DFT results

Calculations on the elementary step WO$_{2}$F$_{2}$* + * → WO$_{2}$F* + F* on tetragonal WSi$_{2}$(112) with Si termination with rev-vdW-DF2 (remark: this method puts whole depositions too far uphill) yield an energy of reaction with all species adsorbed separately of -0.84 eV.